SnLa4PbS8 in I-4, tetragonal
functional: r²SCAN
magnetic moment: 0.00 μB per atom

Ga2Ni in Cmcm, orthorhombic
functional: r²SCAN
magnetic moment: 0.00 μB per atom

Al3CuCo in P4/nmm, tetragonal
functional: r²SCAN
magnetic moment: 0.00 μB per atom

Cu3Al in C2/m
functional: r²SCAN
magnetic moment: 0.00 μB per atom

ordered CsBr0.5Cl2.5 in P21/m, monoclinic
functional: r²SCAN
magnetic moment: 0.00 μB per atom

orthorhombic palladium disulfide
functional: r2SCAN+rVV10
magnetic moment: 0.00 μB per atom

InNaS2 in R-3m, rhombohedral
functional: r²SCAN
magnetic moment: 0.00 μB per atom

Cd2Hg in P63/mmc, hexagonal
functional: r2SCAN+rVV10
magnetic moment: 0.00 μB per atom